We ran HSE06 hybrid DFT on In$_{4}$BiN$_{3}$ [P-43m, No. 215] (remark: doubtful: it includes the strain energy of another functional's geometry) and found that its mixing energy relative to InN and InBi in the F-43m structure is 430.1 meV atom⁻¹.